Calculations on a freestanding sheet of Ga8Te3SeS4 with LDA (remark: doubtful: it includes the strain energy of another functional's geometry) yield an E_f of -0.47 eV atom⁻¹.

Calculations on a film, in (001) orientation, of ScLuO3 (slab thickness of about 12 Å, indexed in the ordered cell, O atoms nearest the surface replaced with Se) with PBE yield a mean nearest-neighbour distance of 2.173 Å, a vertical height h between the lowest and highest atoms of 12.23 Å and a shortest interatomic distance between a substituted site and the remainder of the film of 2.581 Å.

With PET-OMat-S (machine-learned potential), we obtain for Ta2Nb3CN4 in I4/mmm an arithmetic mean of the Voigt and Reuss shear moduli of 125.5 GPa, an isotropic Young's modulus in the Voigt–Reuss–Hill (VRH) scheme of 329.4 GPa, a C11 of 487.5 GPa, a C12 of 308.1 GPa, a C13 of 138.5 GPa and a C33 of 504.8 GPa.

Calculations on a KLaC2O6(010) slab in Cm, No. 8 (10.4-Å-thick slab) with PBEsol yield a mean nearest-neighbour distance of 1.536 Å, a slab thickness d between the centres of the outermost atoms of 9.623 Å and a minimum interatomic distance of 1.246 Å.

Calculations on a (010) slab of aluminum oxide (Al2O3) in Pnnm, No. 58 (19.4-Å-thick slab) with r2SCAN yield a computed direct gap Eg,dir of 3.784 eV. When bulk Al2O3 (α, R-3c) is measured, the band gap is 8.8 eV (300 K).

With PBE, we obtain for a film, in (001) orientation, of W2MoSi6 (~10 Å thick ({100} of the parent tetragonal lattice), outermost W replaced by Nb) a mean nearest-neighbour distance of 2.595 Å, a vertical height h between the lowest and highest atoms of 8.087 Å and a shortest interatomic distance between a substituted site and the remainder of the film of 2.629 Å.

Calculations on a TiVO4(100) slab in Cmmm, No. 65 (12.9-Å-thick slab) with PBEsol yield a mean nearest-neighbour distance of 1.835 Å, a slab thickness d between the centres of the outermost atoms of 12.56 Å and a minimum interatomic distance of 1.739 Å.

With r2SCAN, we obtain for A15 Ta3Sb an E_f of -0.15 eV atom⁻¹.

With PBE, we obtain for the (100) surface of FeNiB2 in I-4m2 (4.4 Å film) a surface formation energy of 2.82 J m-2.

With PW91, we obtain for Pt3SiGe in Cmcm (remark: doubtful: it includes the strain energy of another functional's geometry) a ΔE_mix vs. Cmcm Pt3Ge2 and Cmcm Pt3Si2 of -15.53 meV per atom.

Calculations on a neutral B vacancy in LiBSTe in Pmm2 (32-atom cell) with PBEsol yield a largest atomic shift in the host crystal of 0.276 Å.

Calculations on P substituting for Se (next to 3 Cd and 1 Mn) in CdMnSe2 in Cm (1 in 16) with PET-OMat-S (machine-learned potential) yield a substitutional energy of 1.36 eV.